{"formula": "beta-Ga2O3", "xc": "HSE06 with spin-orbit coupling where it matters, at 300 K", "density-of-states mass of the electrons in HSE06 [mₑ]": 0.27}
{"formula": "Zn(IO3)2", "sg": "P21, #4", "xc": "HSE06 with spin-orbit coupling where it matters, at 300 K", "density-of-states mass of the electrons in HSE06 [mₑ]": 3.75}
{"formula": "AlTaO4", "sg": "Pbcn", "xc": "HSE06 with spin-orbit coupling where it matters, at 300 K", "density-of-states mass of the electrons in HSE06 [mₑ]": 2.29}
{"formula": "ZrOSe", "sg": "P213", "xc": "HSE06 with spin-orbit coupling where it matters, at 300 K", "density-of-states mass of the electrons in HSE06 [mₑ]": 2.67}